{"formula": "bilayer SnSe2 (antiparallel, AbC AcB stacking)", "case": "under -2% biaxial strain, stacking listed bottom to top, anions in uppercase", "xc": "rev-vdW-DF2 with spin-orbit coupling", "remark": "not checked against measurements", "ΔV (electrostatic potential averaged over atomic sites, top layer − bottom layer) [mV]": 31.6}